Calculated properties

[TASK] an N dangling bond (backed by two Ga and one Al) with Se in place of the N near the interface of Al2O3 on Al0.25Ga0.75N(0001), 1.3 Å into the Al0.25Ga0.75N from interface 2, the N face, (000-1), of Al0.25Ga0.75N against Al2O3 (remark: one site in one model; one charge is only metastable; the same calculation in HSE06 missed its lab check): thermodynamic charge transition level ε(+1/0) referenced to the Al0.25Ga0.75N valence band maximum = -0.37 eV
[DFT-r2SCAN] an O vacancy near the interface of SiO2 on the polar faces of Al0.25Ga0.75N, 1.0 Å into the amorphous SiO2 from interface 1, the metal face, (0001), of Al0.25Ga0.75N against SiO2 (remark: one site in one model; a metastable level in HSE06; includes a wider rearrangement of the stack; the same calculation in HSE06 missed its lab check): thermodynamic charge transition level ε(+2/+1) referenced to the Al0.25Ga0.75N valence band maximum = 2.01 eV